zinc-blende gallium arsenide [F-43m], defect pair of Be at the Ga position and an As-site vacancy, net spin moment: 0 μB for charge +2, 1 μB for charge +1 by r2SCAN (remark: one charge is never the lowest (negative U); such values missed their lab check) → relaxation energy (charge +2, from the geometry of charge +1) 0.45 eV, Huang Rhys factor (charge +2, from the geometry of charge +1) 36, effective phonon energy (charge +2, along the +2/+1 configuration coordinate) 12 meV, relaxation energy (charge +1, from the geometry of charge +2) 0.35 eV, Huang Rhys factor (charge +1, from the geometry of charge +2) 31, effective phonon energy (charge +1, along the +2/+1 configuration coordinate) 11 meV
C-type yttrium oxide, Al at the Y position, 6-fold O-coordinated Y site, mean distance 2.28 Å, total magnetic moment 0 μB for q = 0 and 1 μB for q = -1 by HISS (remark: from an extrapolated curve; such values missed their lab check) → relaxation energy (charge -1, from the geometry of charge 0) 1.14 eV, Huang Rhys factor (charge -1, from the geometry of charge 0) 29
cubic boron arsenide, Bi at the B position, net spin moment: 1 μB for charge +1, 0 μB for charge 0 by HSE06 (remark: such values missed their lab check) → relaxation energy (charge +1, from the geometry of charge 0) 0.24 eV, Huang Rhys factor (charge +1, from the geometry of charge 0) 26, effective phonon energy (charge +1, along the +1/0 configuration coordinate) 9 meV, relaxation energy (charge 0, from the geometry of charge +1) 0.10 eV, Huang Rhys factor (charge 0, from the geometry of charge +1) 11, effective phonon energy (charge 0, along the +1/0 configuration coordinate) 9 meV
rutile (titanium dioxide), Tc at the Ti position, net spin moment: 3 μB for charge 0, 2 μB for charge -1 by r2SCAN (remark: one charge would lose its carrier to a band; depends on the cell's size; such values missed their lab check) → relaxation energy (charge 0, from the geometry of charge -1) 0.73 eV, Huang Rhys factor (charge 0, from the geometry of charge -1) 17, effective phonon energy (charge 0, along the 0/-1 configuration coordinate) 32 meV, effective phonon energy (charge -1, along the 0/-1 configuration coordinate) 26 meV